Calculated properties

Compound & Space group & observed & Method & Result \\
\hline
HfNbC2 & R-3m & - & r2SCAN meta-GGA & density 10.38 g/cm³; energy above competing phases -6 meV/atom; cohesive energy 7.89 eV/atom; states at Fermi level 0.31 per eV per atom \\
Ba4Mo2TcO12 & P63mc & - & r²SCAN+U & bulk modulus 109 GPa \\
CuAu$_2$GeP$_2$ & Pc, No. 7 & - & r²SCAN+rVV10 & density 9.09 g/cm³; energy above competing phases 90 meV/atom; cohesive energy 3.87 eV/atom; states at Fermi level 0.19 per eV per atom \\
V2SiO6 & Cm & - & r²SCAN+U & volume 10.7 Å³ per atom \\
B$_2$SeS$_2$ & I$\bar{4}$2d, No. 122 & - & r²SCAN+rVV10 & density 2.73 g/cm³; energy above competing phases -10 meV/atom; cohesive energy 4.69 eV/atom \\
VPt$_2$Al$_3$ & R$\bar{3}$m, No. 166 & - & r2SCAN meta-GGA & net magnetic moment 0.23 μB per atom \\
VMoF$_8$ & Amm2, No. 38 & - & r²SCAN+U+rVV10 & formation energy -2.75 eV per atom \\
LiMnP & P4/nmm, No. 129 & density 3.05 g/cm³ (LiMnP type, measured density) & r2SCAN meta-GGA & density 3.14 g/cm³; energy above competing phases -40 meV/atom; cohesive energy 3.50 eV/atom \\